DFT results

Within DFT-r2SCAN, orthorhombic TiW2 (space group Fmmm) is found to have a theoretical E_gap of 0.00 eV.
Within DFT-r2SCAN, VAlB4 (space group Immm) is found to have a mean atomic volume of 8.1 Å3/atom.